Formula; Case; Method; Remark; lg θeq for molecular adsorption at 250 °C, with no reactions considered
(0001) surface of β-Si₃N₄ with 6.0 OH and 6.0 NH groups per square nanometre; tricarbonyl(2,3-dimethylbutadiene)ruthenium adsorbed, surface cell area 1.50 nm², p = 10 Pa; transition-state theory on rev-vdW-DF2//r²SCAN+rVV10; "not checked against measurements; the slab has a lower form"; -10.0
OH-terminated amorphous SiO₂ (4.1 OH nm⁻²); "bis(ethylcyclopentadienyl)ruthenium adsorbed on a full inhibitor layer of HCOOH (bound by HCOOH + OH* → CHO2* + H2O; 4.1 per nm²), less one molecule per cell,, surface cell area 1.45 nm², p = 10 Pa"; transition-state theory on HSE06-D3(BJ)//r²SCAN+rVV10; "not checked against measurements; one patch of a glass that a learned potential made; the slab has a lower form; with estimated vibrations"; -6.5
clean Ru(0001); "dichlorobis(cyclopentadienyl)hafnium adsorbed on a full inhibitor layer of (dimethylamino)trimethylsilane (bound by SiMe3(NMe2) → SiC5H14N* + ½ H2; 1.9 per nm²), surface cell area 1.57 nm², p = 10 Pa"; transition-state theory on optB88-vdW//r²SCAN+rVV10; "not checked against measurements; with estimated vibrations"; -7.9
clean W(110); "methoxo(methyl)bis(methylcyclopentadienyl)hafnium adsorbed on a full inhibitor layer of pyridine (bound by pyridine → C5H4N* + ½ H2; 4.7 per nm²), surface cell area 1.48 nm², p = 10 Pa"; transition-state theory on r²SCAN+rVV10; "not checked against measurements; with estimated vibrations"; -9.0
OH-terminated amorphous HfO₂ (6.7 OH nm⁻²); "(cyclopentadienyl)tris(dimethylamido)hafnium adsorbed on a full inhibitor layer of pyrrole (bound by pyrrole + OH* → C4H4N* + H2O; 3.3 per nm²), surface cell area 1.19 nm², p = 10 Pa"; transition-state theory on optB88-vdW//r²SCAN+rVV10; "not checked against measurements; one patch of a glass that a learned potential made; with estimated vibrations"; -3.9